Simulation summary

Calculations on a surface Hf atom (bonded to 4 O and 2 F, and to Cl of the adsorbate; 1.0 Å below the adsorbate-free surface's top heavy atom) beside intact adsorbed BCl3 on fluorinated monoclinic HfO2(001), with 7.6 bridging F per nm² (coverage 0.95 per nm²) with PBEsol ΔSCF on r2SCAN+rVV10 geometries (remark: its lab check passed, but had no case like this; one of several forms of this termination; the surface is metastable, as it has a lower form; partly dissociated, with a bond stretched by over 18%; less sure for a transition metal in a compound) yield a Hf 4f7/2 BE shift from the substrate signal of 0.46 eV.